Calculated properties

LC-ωPBE-D3(BJ)/SMD//B3LYP-D4 with no outer waters predicts that the aqueous conversion of [VF3(OH)(H2O)2] (distorted octahedral, doublet) to [VF3(OH)(H2O)] (trigonal bipyramidal, doublet) (stoichiometry completed with H₂O(l)) (remark: not checked against measurements) has a standard Gibbs energy change at 25 °C of 7.9 kJ/mol.